First-principles data

harmonic transition-state theory on optB88-vdW//rev-vdW-DF2 gives CF2(ads) → CF(ads) + F(ads) on the Mo(110) surface (remark: the same calculation in rev-vdW-DF2 missed its lab check on barriers; no saddle, as the path falls straight to the products) a log₁₀ of the forward rate constant kf (s⁻¹) at 200 °C of 12.1, a log₁₀ of the forward rate constant kf (s⁻¹) at 300 °C of 12.2, a log₁₀ of the forward rate constant kf (s⁻¹) at 400 °C of 12.2 and a log10 kb (s⁻¹ per site, unit coverages) at 300 °C of -8.7.
harmonic transition-state theory on rev-vdW-DF2 predicts that cyclo[CH2CHCHCH2CHCHCHCH]* + O* → cyclo[CH2CHCHCHCHCHCHCH]* + OH* on Rh(100) (remark: this method missed its lab check on barriers) has a base-10 logarithm of the per-site forward rate constant in s⁻¹ at 200 °C and unit coverages of 2.0, a base-10 logarithm of the per-site forward rate constant in s⁻¹ at 300 °C and unit coverages of 3.8, a base-10 logarithm of the per-site forward rate constant in s⁻¹ at 400 °C and unit coverages of 5.1 and a log10 kb (s⁻¹ per site, unit coverages) at 300 °C of -0.3.
harmonic transition-state theory on optB88-vdW//rev-vdW-DF2 predicts that SiH2OC(CH3)(CHC(CH3)(O))* → SiHOC(CH3)(CHC(CH3)(O))* + H* on Ir(100) (remark: the same calculation in rev-vdW-DF2 missed its lab check on barriers; the saddle is mainly another motion than the bond's breaking) has a log₁₀ of the forward rate constant kf (s⁻¹) at 200 °C of 10.8, a log₁₀ of the forward rate constant kf (s⁻¹) at 300 °C of 11.2, a log₁₀ of the forward rate constant kf (s⁻¹) at 400 °C of 11.5 and a log10 kb (s⁻¹ per site, unit coverages) at 300 °C of 1.3.
harmonic transition-state theory on rev-vdW-DF2 gives the reaction Ru(cymene)(chd)* + O* → Ru(cyclo[C(CH(CH2)(CH3))CHCHC(CH3)CHCH])(chd)* + OH* on Ru(10-15) precovered with 5.9 O per nm² (1.69 nm² cell, chd: 1,3-cyclohexadiene, cymene: p-cymene) (remark: this method missed its lab check on clean surfaces' barriers; the layer rearranges into a higher form than its reference, and a lower one may exist; an adsorbate's ring lies on the surface, and has nearly left its metal; an adsorbed state may be short-lived; it may split as it lands; the barrier may be far too high, as the path may not begin at the reactant's lowest pose; the search may have missed a lower arrangement of the layer; may be too fast, as any rise to the separated fragments isn't counted) a base-10 logarithm of the per-site forward rate constant in s⁻¹ at 200 °C and unit coverages of -4.8, a base-10 logarithm of the per-site forward rate constant in s⁻¹ at 300 °C and unit coverages of -1.8 and a base-10 logarithm of the per-site forward rate constant in s⁻¹ at 400 °C and unit coverages of 0.3.
harmonic transition-state theory on RPBE//rev-vdW-DF2 gives the reaction Co(CH2CHCH2)(CO)3* → Co(CH2CHCH)(CO)3* + H* on Si-terminated CoSi2(111) precovered with 6.1 CH2CHCH2 per nm² (1.49 nm² cell) (remark: the surface itself rearranges; may be too fast, as any rise to the separated fragments isn't counted; the reactant is unbound in this method, so this means little) a log₁₀ of the forward rate constant kf (s⁻¹) at 200 °C of -21.9, a log₁₀ of the forward rate constant kf (s⁻¹) at 300 °C of -16.0 and a log₁₀ of the forward rate constant kf (s⁻¹) at 400 °C of -11.9.